Calculated properties

Formula  Space group  System  Functional  Remark  Result
(110) surface of silicon with every outermost atom terminated by a single hydrogen atom  -  etch step (*Si)(*SiH)2SiH + HF(g) + NH3(g) → (*Si)(*SiH)2SiF + H2(g) + NH3(g) (HF replacing H, with NH3 as the proton's relay), 1.25 nm² surface cell  r2SCAN+rVV10  -  zero-point correction to the activation barrier (from the adsorbed state) -0.02 eV; zero-point correction to the transition-state energy (relative to the separated reactants) 0.12 eV; zero-point correction to the co-adsorption energy of both molecules before reaction 0.15 eV; zero-point correction to the reaction energy (from the separated reactants to the separated products) -0.12 eV
α-Al2O3  R-3c  Fe on Al's site, net spin 4 μB at charge +1 and 5 μB at charge 0, in a metastable form at charge +1  HISS  such barriers missed their lab check, and real ones can be far lower  classical capture barrier from the configuration-coordinate curves (hole capture at charge 0) 0.00 eV; Marcus capture barrier (hole capture at charge 0) 0.01 eV
Cu at the (10-11)[1-210] symmetric tilt boundary in hexagonal close-packed Ru  -  on Ru sites, solute coverage 1.52 atoms/nm²  r²SCAN  -  shortest Cu-Ru distance 2.53 Å; Bader charge of the Cu solute 0.03 e; expansion normal to the boundary, relative to the clean one -0.02 Å
amorphous In2O3  -  O atom (bonded to 3 In at 2.05 to 2.14 Å), defect-free, quenched sample 3  HSE06 on r2SCAN geometries  such values missed their lab check; a learned potential made the glass  quadrupole coupling C_Q of ¹⁷O 3.60 MHz
short-circuited TiB2/wz-GaN/TiB2 heterostructure (B-terminated electrodes, all layers (0001)-oriented)  -  8 cation planes thick, AlB2-type TiB2 strained to fit the film, abrupt single-domain model, at the interface that the polarization points toward  r2SCAN+rVV10  not checked against measurements; the electrode is strained by up to 5.2%  distance from the film's outermost cations to the electrode's first plane 2.22 Å; buckling of the electrode's first plane 0.05 Å; Bader charge of the nearer half of the electrode -2.96 e/nm²; mean Bader charge of the film's outermost N -1.59 e; greatest height of the film's N beyond its outermost cations -0.68 Å
monoclinic HfO2  P21/c  Ru_i, charge -1, spin 1/2, about C1 symmetry, nucleus: Ru with 4 O at 2.04 to 2.28 Å and 5 Hf at 2.59 to 2.76 Å, part of the defect and with the most spin  PBEsol on HSE06 geometries  transition-metal guests' couplings missed their lab check; this charge is never the stable one; the orbital term is left out, and may be large  isotropic ¹⁰¹Ru hyperfine coupling a -163 MHz; axial ¹⁰¹Ru hyperfine coupling b (A∥ = a + 2b) -24.9 MHz
Y + W system (two neutral atoms in free space)  -  different orbitals for different spins, lowest state found  scalar-relativistic r2SCAN  -  expectation value of S² (1.4 Å apart) 0.75; expectation value of S² (1.5 Å apart) 0.75; expectation value of S² (1.6 Å apart) 0.76; expectation value of S² (1.8 Å apart) 1.77; expectation value of S² (2 Å apart) 3.89; expectation value of S² (2.2 Å apart) 4.07
the gas-phase dissociative electron attachment e⁻ + (SiMe2OMe)2O → CH3Si(O)(CH3)OCH3⁻ + SiMe2(OMe)  -  parent molecule: 1,3-dimethoxytetramethyldisiloxane  PBE0-D3(BJ)//ωB97X-D3(BJ)  not checked against measurements  thermochemical threshold energy at 0 K 2.85 eV